DFT results

Compound  Symmetry  System  Functional  Remark  Result
LaV2Si2C  P4/mmm  neutral C vacancy, 24-atom cell, from the pure elements  optB86b-vdW  doubtful: it includes the strain energy of another functional's geometry  defect formation energy 1.32 eV
Sb3Te2Se2  C2/m  S_Te, x_S = 8.33%  PBEsol  -  density of states within about 0.4 eV of the Fermi level 0.372 states/eV per atom
Ta3Ti3WCo5  Imm2  -  PBEsol  -  density 11.67 g/cm³; mean distance to the nearest neighbour 2.583 Å; lattice constant a 4.282 Å; lattice constant b 12.79 Å; lattice constant c 6.050 Å; mean distance from Ti to its 14 nearest neighbours 2.791 Å
Rh2AsSb (001)  P21/c  11.5 Å thin film  EV93  -  density of states within about 0.2 eV of the Fermi level 0.672 states/eV per atom
AgCu7  Fmmm  Co_Cu (site 2 of 3), 1 out of 28  MACE-MPA-0 (machine-learned potential)  -  substitution energy 0.70 eV
AlB2-type HfB2  P6/mmm  W substituting for Hf, 1 in 8  rev-vdW-DF2  -  density of states within about 0.4 eV of the Fermi level 0.162 states/eV per atom
Y7CoI12  R-3  -  r2SCAN  -  energy of formation -1.57 eV per atom
Cd3Hg5Te8  Cm  neutral V_Te (site 5 of 8), 32-atom host supercell  SCAN0  -  computed widest gap near the Fermi level 1.448 eV; computed gap between filled and empty levels 1.448 eV
PbOsO3  I41/amd  -  HSE06  -  density of states within about 0.4 eV of the Fermi level 0.443 states/eV per atom
PtNi3 (10-10)  R-3m  4.5 Å thin film  BEEF-vdW  -  work function 5.19 eV
Zr4PtGa (100)  I422  6.7 Å thin film  PBEsol  -  density of states within about 0.2 eV of the Fermi level 0.909 states/eV per atom
Ag2Zn2TeO6  C2/m  -  r2SCAN  -  computed widest gap near the Fermi level 1.111 eV; computed gap between filled and empty levels 1.111 eV
CoPt2  P-62m  Au_Pt (12-fold site), 1 out of 18  HSEsol  -  density of states within about 0.4 eV of the Fermi level 0.328 states/eV per atom; spin polarisation near the Fermi level -23.44 %; net spin moment of the cell 25.33 μB; largest spin moment on one atom 2.471 μB
Be12Mo  I4/mmm  -  HSE06  -  density of states within about 0.4 eV of the Fermi level 0.124 states/eV per atom
Zr2TiNi  P4mm  -  HSE06  -  density of states within about 0.2 eV of the Fermi level 0.845 states/eV per atom; mean Fermi velocity 3.384 10⁵ m/s
NiNbP2 (10-10)  P63/mmc  11.6 Å thin film  PBEsol  -  work function 4.91 eV